GaN, interstitial Ru atom (Ru(i)), net spin 1 μB at charge +1 and 0 μB at charge 0, in a metastable form at charge 0; r2SCAN (remark: one charge is never the lowest (negative U); one charge would lose its carrier to a band; such energies were too low in their lab check); vertical electron photoionization energy of the defect in charge state 0 0.97 eV; classical (Franck-Condon) emission energy for radiative hole capture at charge 0 1.40 eV
4H-SiC, P-H pair (P(Si)–H(i)), on the quasi-cubic site of Si, net spin 0 μB at charge +2 and 1 μB at charge +1, in a metastable form at charge +1; HISS (remark: one charge is never the lowest (negative U); it has rearranged away from the named sites; the pair isn't bound at some charges; such values missed their lab check); vertical electron photoionization energy of the defect in charge state +1 1.98 eV; classical (Franck-Condon) emission energy for radiative hole capture at charge +1 1.70 eV
hafnon (HfSiO4), O vacancy (V(O)), net spin 0 μB at charge -2 and 1 μB at charge -3; r2SCAN (remark: the spin is unsure; a lower electronic state was found; such energies were too low in their lab check); vertical electron photoionization energy of the defect in charge state -3 1.12 eV; classical (Franck-Condon) emission energy for radiative hole capture at charge -3 4.87 eV
alpha-Al2O3 (R-3c), Hf on Al's site, net spin 0 μB at charge -1 and 1 μB at charge -2; HISS (remark: such values missed their lab check); vertical electron photoionization energy of the defect in charge state -2 2.20 eV; classical (Franck-Condon) emission energy for radiative hole capture at charge -2 7.24 eV